Task: estimate the r²SCAN with the gap of HSE06, with independent particles result for NiTi2O5 (space group Cmcm).
Answer: film extinction coefficient at 248 nm 0.63 and 248 nm refractive index (RI) of the film 2.72

Task: estimate the r²SCAN, with independent particles result for Ag6BiF12 (space group R-3).
Answer: film extinction coefficient at 248 nm 0.31 and 248 nm refractive index (RI) of the film 1.67

Task: estimate the r²SCAN with the gap of HSE06, with independent particles result for Th3UN6 (space group R-3).
Answer: film extinction coefficient at 248 nm 1.12 and 248 nm refractive index (RI) of the film 3.08

Q: What does r²SCAN, with independent particles give for Cu5Ag2 (space group I4/mmm)?
A: The film extinction coefficient at 248 nm is 1.79 and the 248 nm refractive index (RI) of the film is 1.46.

Task: estimate the r²SCAN, with independent particles result for LiSr3Tl (space group Pmmn).
Answer: film extinction coefficient at 248 nm 1.27 and 248 nm refractive index (RI) of the film 1.04

Q: What does r²SCAN+U with the gap of HSE06, with independent particles give for NiTiTeO6 (space group P42nm)?
A: The film extinction coefficient at 248 nm is 0.72 and the 248 nm refractive index (RI) of the film is 2.78.

Task: estimate the r²SCAN, with independent particles result for NiVTe2 (space group P-3m1).
Answer: film extinction coefficient at 248 nm 2.05 and 248 nm refractive index (RI) of the film 2.60

Q: What does r²SCAN, with independent particles give for Y3Pd2Si3 (space group Cmcm)?
A: The film extinction coefficient at 248 nm is 2.08 and the 248 nm refractive index (RI) of the film is 2.09.

Q: What does r²SCAN, with independent particles give for tau-manganese aluminum?
A: The film extinction coefficient at 248 nm is 2.31 and the 248 nm refractive index (RI) of the film is 2.21.